With HSE06, we obtain for HgSbAs (112̄0) [No. 156] (4.0 Å film) an ionization potential of 4.82 eV.
With HSEsol, we obtain for Al₂BP₂As [No. 119] a computed band gap E_g of 1.41 eV.
Calculations on Cu substituting for Ni (11-fold site) in MnNi5P [P4/mmm] (1 in 20) with HSE06 yield a density of states within about 0.4 eV of the Fermi energy of 0.258 states/eV per atom, a spin polarization near E_F of 3.73 %, a total magnetization of the cell of 23.13 μB and a largest atomic spin magnetic moment of 4.181 μB.
With r2SCAN, we obtain for the Au_{Ta} defect in TaCr₂ [No. 227] (1 in 8) a density of states within about 0.4 eV of the Fermi energy of 0.839 states/eV per atom.
With WC, we obtain for Ta₄Mo₃ (0001) [No. 166] (13.1 Å film) a density of states within about 0.2 eV of the Fermi energy of 0.862 states/eV per atom.
With vdW-DF2, we obtain for the (110) surface of Sc3CoIn2 [P4/mmm] (4.5 Å film) a work function φ of 3.36 eV.
With PET-OMat-S (machine-learned potential), we obtain for Ti₃In₃Al₂ [No. 189] a Voigt–Reuss–Hill shear modulus of 49.78 GPa, a Hill-averaged Young's modulus of 124.8 GPa, a C11 of 131.8 GPa, a C12 of 54.31 GPa, a C13 of 61.51 GPa and a C33 of 145.2 GPa.
With PET-OMat-S (machine-learned potential), we obtain for Cu substituting for Ru in SrRu2SiP [I4mm] (1 in 10) a substitutional energy of 1.25 eV.